Calculated properties

Within r²SCAN, interstitial Ni (Ni_i) in orthorhombic calcium scandium oxide Ca2ScO3 in Immm is found to have a volume change on inserting one Ni atom of 33.3 Å^3 and a total magnetic moment of the cell with one extra Ni atom relative to the pristine cell of 0.00 μ_B. Within r²SCAN, interstitial Ni (Ni_i) in tetragonal Cs2 K2 O5 Te1 in P42/mnm is found to have a volume change on inserting one Ni atom of 45.6 Å^3 and a total magnetic moment of the cell with one extra Ni atom relative to the pristine cell of 2 μ_B. Interstitial Ni in Sr4Bi6O19 in I23 was studied in r²SCAN (remark: with one Bi atom pushed out of its site), where its volume change on inserting one Ni atom equals 2.9 Å^3. Within r²SCAN, interstitial Ni (Ni_i) in monoclinic yttrium aluminum nitride YAl3N4 in Cm is found to have a volume change on inserting one Ni atom of 19.2 Å^3 and a total magnetic moment of the cell with one extra Ni atom relative to the pristine cell of 0.00 μ_B. Interstitial Ni (Ni_i) in monoclinic indium iridium oxide InIr2O6 in P21/m was studied in r²SCAN, where its volume change on inserting one Ni atom equals 7.8 Å^3 and its total magnetic moment of the cell with one extra Ni atom relative to the pristine cell equals 3.18 μ_B. Within r²SCAN, interstitial Ni in beta-CdP2 in P43212 is found to have a volume change on inserting one Ni atom of 19.9 Å^3 and a total magnetic moment of the cell with one extra Ni atom relative to the pristine cell of 0.00 μ_B.